Task: estimate the r2SCAN on HSE06 geometries result for a complex of a lanthanum atom occupying an aluminum lattice site and an yttrium atom occupying an aluminum lattice site (La_Al–Y_Al) in sapphire (alumina) (charge +2, spin 1, about C1 symmetry, nucleus: O with 3 Al at 1.88 to 1.97 Å, 1 O at 2.14 Å and 1 Y at 2.52 Å, 7.27 Å from the atom with the most spin).
Answer: electric quadrupole interaction constant eQV_zz/h of O-17 -6.87 MHz and N↑ − N↓ in the atom's Voronoi cell 0.460 electrons

Q: What does r2SCAN give for interstitial H in amorphous In-Sn-Zn oxide (In:Sn:Zn = 4:1:1) (150-atom sample no. 5, Fermi level at the conduction band minimum, against ½H2) (remark: a learned potential made the glass; not checked against measurements; the trap may ionise in a larger cell; includes a lasting rearrangement of the glass)?
A: The formation energy of a hydroxyl with two nearby trapped electrons at the most stable site in charge state -1 is 0.25 eV.

Q: What does HSE06 on r2SCAN geometries give for (10-14) cleavage of silicon carbide (SiC) (P63mc) (4H, interlayer spacing 0.16 Å at the cut, complementary Si- and C-terminated faces) (remark: not checked against measurements; may be of another magnetic state; may depend on the slab's thickness)?
A: The relaxed cleavage energy (sum over both faces, 1×1 cell) is 6.75 J/m².

Q: What does PBEsol on r2SCAN+rVV10 geometries give for a polar o-phase (Pca21) ZrO2 (100) film with 6 layers of metal ions and vacuum on both sides (spontaneous polarization along c, 1×2 cell, bare surfaces, co-doped with 1 Nb (on Zr) and 1 N (on O) per 51 Å², dopants in the outermost cation plane) (remark: not checked against measurements)?
A: The Nb solution energy with monoclinic NbON as source and monoclinic ZrO2 as sink is -0.102 eV per Nb and the E_vac offset change vs. undoped film (dopant-side face − far face) is -0.19 eV.